| Compound | Space group | System | Method | Remark | Result |
|---|---|---|---|---|---|
| Al(CH3)3Cl* → Al(CH3)3* + Cl* on Al/Ir-terminated IrAl(110) | - | - | harmonic transition-state theory on RPBE//rev-vdW-DF2 | a bond is so stretched that an adsorbate may be little more than its pieces; further bonds break past the saddle | log10 k_b (s⁻¹ per site, unit coverages) at 300 °C 4.6 |
| transition state of the gas-phase oxidative addition Pt(CH3)2(cod) + SiH4 → PtH(SiH3)(CH3)2(cod) | - | singlet path; cod: 1,5-cyclooctadiene | ωB97X-D3(BJ) | - | r_Si–H (breaking bond) 1.56 Å; MBO of the breaking Si–H bond 0.72; Pt-Si distance (forming bond) 2.68 Å; Mayer bond order (MBO) of the Pt–Si bond being formed 0.33; Pt-H distance (forming bond) 1.84 Å; Mayer bond order (MBO) of the Pt–H bond being formed 0.24 |
| gaseous SnH2(NiPr2) | - | name: (diisopropylamido)dihydridotin | ωB97M-V//ωB97X-D3(BJ) | not checked against measurements | first adiabatic ionization energy 6.37 eV |
| amorphous In-Zn oxide (In:Zn = 5:1) | - | O atom (bonded to 4 In at 2.17 to 2.48 Å), defect-free, quenched sample 1 | r2SCAN | such values missed their lab check; a learned potential made the glass | ¹⁷O NMR quadrupolar coupling parameter C_Q -1.95 MHz; η_Q 0.38 |
| gaseous InMe(NEt2)⁺ | - | cation of: (diethylamido)(methyl)indium | ωB97M-V//ωB97X-D3(BJ) | - | GS spin multiplicity 1 |
| cubic Cu | Fm-3m | complex of two titanium atoms replacing two copper atoms, 108-site supercell, 3.56 Å apart, on lattice sites 3.57 Å apart, sharing 4 host neighbours | r2SCAN | - | change in total relaxation volume on association of the two defects 0.2 Å^3; largest shift in position of any host atom 0.07 Å; Bader charge on Ti 1.40 e; d_min(Ti-Cu) 2.57 Å; off-center displacement of Ti 0.00 Å |
| surface reaction Ru(CH2CHCH2)2_ads → Ru(CH2CHCH2)(CH2CCH2)_ads + H_ads on single-crystal Ru(0001) | - | - | rev-vdW-DF2 | the barrier may be far too high, as the path may not begin at the reactant's lowest pose | d(C–H) at the transition state for the bond being cleaved 1.56 Å; imaginary frequency of the transition state (magnitude, rigid slab) 803 cm⁻¹; q_ads(TS), net Bader charge -0.53 e; ΔZPE‡ (forward) -0.12 eV |
| CH3N* → CH2N* + H* on Ni/Si-terminated NiSi(111) | - | - | rev-vdW-DF2 | not checked against measurements | surface reaction energy ΔE, each adsorbate in its own cell -0.19 eV |
| amorphous TiO2 with 4.1 OH/nm² | - | reaction [C4H9O3P]H* + MoO2Cl2 → [C4H9O3P]MoO2Cl* + HCl at a full inhibitor layer of butylphosphonic acid (bound by BuPO3H2 + OH* → PC4H10O3* + H2O; 3.4 per nm²), 1.46 nm² cell | optB88-vdW//r²SCAN+rVV10 | not checked against measurements; from a constrained structure, not a true saddle; one patch of a glass that a learned potential made; the products lie above the transition state | energy of the transition state with respect to the separated reactants -0.39 eV |
| Mo(110), with half a layer of O in threefold hollows (2×1) | - | surface Mo atom (bonded to O and 10 Mo, and to O of the adsorbate; 1.0 Å below the adsorbate-free surface's top heavy atom) beside intact adsorbed CO2, coverage 0.89 per nm² | r²SCAN+rVV10 | - | d(Mo–O) 2.04 Å; min. Mo-Mo bond distance 2.62 Å; longest Mo–Mo bond length 3.23 Å; d(Mo–O_ads) 2.16 Å |
| one Al atom on freestanding graphene with a single C vacancy surrounded by 3 substitutional N atoms in place of its rim atoms | - | where it lands, in a periodic sheet of 71 atoms | r²SCAN+rVV10 | - | E_vac − E_F on the atom's side 3.65 eV |
| InGaZnO4 in a low-density amorphous state at 5.24 g/cm³ | - | Ga atom (neighbours O at 1.78 and 1.91 Å; H at 1.71 Å; nearest metal Ga at 2.96 Å; 1.69 Å from the defect) with the most spin in its sphere at an O vacancy holding one H (charge 0; as H on metal; the missing O was bonded to 2 Ga and 1 Zn; nearest metals Ga at 1.7 Å, Ga at 1.8 Å, Zn at 3.1 Å, Zn at 3.4 Å and In at 3.8 Å) | HSE06 on r²SCAN geometries | not checked against measurements; a learned potential made the glass; this method's Ga and In couplings were 30 to 70% too small in two measured radicals; the isotropic part lacks core polarization; this form is never the stable one in HSE06 | isotropic hyperfine coupling a_iso of gallium-69 1933 MHz; ⁶⁹Ga hyperfine tensor eigenvalue closest to zero 1858 MHz; principal ⁶⁹Ga hyperfine coupling constant of intermediate magnitude 1862 MHz; ⁶⁹Ga hyperfine principal value (largest in magnitude) 2080 MHz |